Simulation summary

Al2CaPd4Zn [R-3m]
functional: r2SCAN
distance between the nearest palladium and zinc atoms: 2.46 angstrom
distance between the nearest palladium and aluminum atoms: 2.57 angstrom
distance between the nearest calcium and palladium atoms: 3.04 angstrom

Na4PaSe8Y3 [R-3m]
functional: r²SCAN+rVV10
distance between the nearest yttrium and selenium atoms: 2.87 angstrom
distance between the nearest protactinium and selenium atoms: 2.90 angstrom
distance between the nearest sodium and selenium atoms: 2.98 angstrom